FeGeSbO6 (space group P4_2nm, no. 102) by r2SCAN+U => G 118 GPa, Young's modulus of elasticity 301 GPa, transverse contraction ratio 0.27, volumetric mass density 6.10 g cm⁻³, B 219 GPa, AU 1.2
AgAlMo2O8 (space group C2/c, no. 15) by DFT-r2SCAN => G 25.2 GPa, Young's modulus of elasticity 64.3 GPa, transverse contraction ratio 0.28, volumetric mass density 4.45 g cm⁻³, B 41.1 GPa, AU 1.5
Ca3Zr2NbN6 (space group C2/m, no. 12) by DFT-r2SCAN => G 140 GPa, Young's modulus of elasticity 335 GPa, transverse contraction ratio 0.20, volumetric mass density 5.17 g cm⁻³, B 185 GPa, AU 0.05
HfNbTe4 (space group P-3m1, no. 164) by r2SCAN+rVV10 => G 22.8 GPa, Young's modulus of elasticity 54.6 GPa, transverse contraction ratio 0.19, volumetric mass density 7.50 g cm⁻³, B 27.7 GPa, AU 1.3
W3MoTe2Se4S2 (space group P3m1, no. 156) by r2SCAN+rVV10 => G 36.2 GPa, Young's modulus of elasticity 88.1 GPa, transverse contraction ratio 0.22, volumetric mass density 8.41 g cm⁻³, B 40.1 GPa, AU 3.8
Nb6Mo (space group C2/m, no. 12) by DFT-r2SCAN => G 27.9 GPa, Young's modulus of elasticity 79.8 GPa, transverse contraction ratio 0.43, volumetric mass density 8.79 g cm⁻³, B 185 GPa, AU 3.9
IrSb2 (space group P2_1/c, no. 14) by DFT-r2SCAN => G 82.5 GPa, Young's modulus of elasticity 204 GPa, transverse contraction ratio 0.24, volumetric mass density 10.8 g cm⁻³, B 127 GPa, AU 0.53 [experiment: density = 10.98 g/cm³ (300 K)]
Sc4CSe2 (space group Cmmm, no. 65) by DFT-r2SCAN => G 50.4 GPa, Young's modulus of elasticity 122 GPa, transverse contraction ratio 0.21, volumetric mass density 4.01 g cm⁻³, B 67.7 GPa, AU 0.56
RbAsO2 (space group Pbcm, no. 57) by DFT-r2SCAN => G 12.3 GPa, Young's modulus of elasticity 30.9 GPa, transverse contraction ratio 0.26, volumetric mass density 4.01 g cm⁻³, B 18.3 GPa, AU 6.0
HfCuZn (space group P-6m2) by DFT-r2SCAN => G 50.0 GPa, Young's modulus of elasticity 133 GPa, transverse contraction ratio 0.32, volumetric mass density 10.8 g cm⁻³, B 120 GPa, AU 1.1
LiLa2FeO6 (space group R-3, no. 148) by r2SCAN+U => G 65.4 GPa, Young's modulus of elasticity 168 GPa, transverse contraction ratio 0.28, volumetric mass density 6.43 g cm⁻³, B 127 GPa, AU 0.51
inverse perovskite Sc3InN by DFT-r2SCAN => G 89.2 GPa, Young's modulus of elasticity 212 GPa, transverse contraction ratio 0.19, volumetric mass density 4.95 g cm⁻³, B 113 GPa, AU 0.00
Zn2TeSe (space group I-42d, no. 122) by r2SCAN+rVV10 => G 27.4 GPa, Young's modulus of elasticity 71.2 GPa, transverse contraction ratio 0.30, volumetric mass density 5.57 g cm⁻³, B 59.4 GPa, AU 0.79
BiScSe3 (space group P2_1/m, no. 11) by r2SCAN+rVV10 => G 19.7 GPa, Young's modulus of elasticity 50.3 GPa, transverse contraction ratio 0.28, volumetric mass density 5.95 g cm⁻³, B 34.6 GPa, AU 1.1
Y3In5O12 (space group Ia-3d, no. 230) by DFT-r2SCAN => G 57.4 GPa, Young's modulus of elasticity 152 GPa, transverse contraction ratio 0.32, volumetric mass density 6.24 g cm⁻³, B 141 GPa, AU 0.01
BaAg8S5 (space group P2_1/m, no. 11) by DFT-r2SCAN => G 14.4 GPa, Young's modulus of elasticity 39.5 GPa, transverse contraction ratio 0.37, volumetric mass density 6.58 g cm⁻³, B 52.2 GPa, AU 0.16
C3H2N2O3 (space group P2_1/c, no. 14) by r2SCAN+rVV10 => G 9.6 GPa, Young's modulus of elasticity 25.0 GPa, transverse contraction ratio 0.31, volumetric mass density 1.81 g cm⁻³, B 19.1 GPa, AU 5.5
ZrTi4In3 (space group P4/mmm) by DFT-r2SCAN => G 44.7 GPa, Young's modulus of elasticity 116 GPa, transverse contraction ratio 0.30, volumetric mass density 6.63 g cm⁻³, B 96.6 GPa, AU 3.0
MoCoP2 (space group P6_3/mmc, no. 194) by DFT-r2SCAN => G 129 GPa, Young's modulus of elasticity 324 GPa, transverse contraction ratio 0.25, volumetric mass density 6.90 g cm⁻³, B 219 GPa, AU 0.18
CuIrTe4 (space group C2/m, no. 12) by r2SCAN+rVV10 => G 30.8 GPa, Young's modulus of elasticity 77.9 GPa, transverse contraction ratio 0.26, volumetric mass density 8.74 g cm⁻³, B 54.4 GPa, AU 0.54
Zr4AgAu (space group P4/mmm, no. 123) by DFT-r2SCAN => G 44.6 GPa, Young's modulus of elasticity 119 GPa, transverse contraction ratio 0.33, volumetric mass density 8.73 g cm⁻³, B 117 GPa, AU 1.0
ZrTaN (space group P4/nmm, no. 129) by DFT-r2SCAN => G 108 GPa, Young's modulus of elasticity 279 GPa, transverse contraction ratio 0.29, volumetric mass density 11 g cm⁻³, B 223 GPa, AU 0.22
MgAl2Te4 (space group R-3m, no. 166) by r2SCAN+rVV10 => G 16.2 GPa, Young's modulus of elasticity 41.0 GPa, transverse contraction ratio 0.27, volumetric mass density 4.51 g cm⁻³, B 27.5 GPa, AU 1.0
Sr3PdGa10O20 (space group C2/m, no. 12) by DFT-r2SCAN => G 51.1 GPa, Young's modulus of elasticity 133 GPa, transverse contraction ratio 0.30, volumetric mass density 5.24 g cm⁻³, B 106 GPa, AU 0.43